| formula | space group | functional | remark | result |
|---|---|---|---|---|
| LiO$_{8}$ | C2/m, No. 12 | BEEF-vdW | - | DOS within ~0.2 eV of E$_{F}$ 0.442 states/eV per atom |
| Ag$_{2}$CdGeSe$_{2}$Te$_{2}$ | Fmm2, No. 42 | EV93 | doubtful: the gap is so narrow that the bands may be crossed or inverted | calculated minimum vertical band gap 0.108 eV |
| TaMnIr2 | I-4m2 | WC | not the ground state | net spin moment 0.62 Bohr magnetons per atom |
| In$_{2}$Al$_{2}$N$_{3}$As | Pmm2, No. 25 | DFT (PBEsol) | - | lowest zone-centre optic mode frequency (negative when imaginary) 66.17 cm^-1 |
| B$_{4}$P$_{2}$AsSb | Amm2, No. 38 | DFT (PBEsol) | - | formation enthalpy -0.03 eV per atom |
| Cd$_{2}$Mg$_{3}$ZnSe$_{6}$ | P1, No. 1 | hybrid DFT (HSE06) | - | lowest zone-centre optic mode frequency (negative when imaginary) 45.37 cm^-1 |
| KAuI$_{2}$ | P6$_{3}$/mmc, No. 194 | DFT (r2SCAN) | - | lattice constant a 5.545 Å; c-axis lattice parameter 16.48 Å; mass density 3.708 g/cm^3; nearest-neighbor distance averaged over all atoms 2.808 Å |
| HfGeSi$_{2}$O$_{8}$ | Immm, No. 71 | DFT (PBEsol) | - | lowest zone-centre optic mode frequency (negative when imaginary) 27.42 cm^-1; mean electronic dielectric constant ε$_{∞}$ 4.272; directionally averaged lattice thermal conductivity κ$_{L}$ at 300 K 8.255 W/mK; average κ$_{L}$ at 300 K (isotopically pure) 8.326 W/mK; static refractive index n(0) averaged over directions 2.067 |